Calculated properties

compound; space group; case; theory; result
Pd2Te3; R-3m; -; DFT (PBEsol); near-Fermi-level density of states (DOS, window half-width ≈ 0.2 eV) 0.381 states/eV per atom
monoclinic TiVLiSe4; #8; (010)-oriented surface, 5.2 Å thin film; r2SCAN meta-GGA; "near-Fermi-level density of states (DOS, window half-width ≈ 0.2 eV) 0.202 states/eV per atom; spin polarisation in the vicinity of the Fermi level 52.50 %; maximum atom-resolved spin moment 1.659 μ_B"
cubic ZnSrBaSeO6; #216; -; r2SCAN meta-GGA; conduction-band effective mass 0.18 mₑ
TaS2H; R3m; sheet, 2 layers; HSE12; calculated E_gap 3.27 eV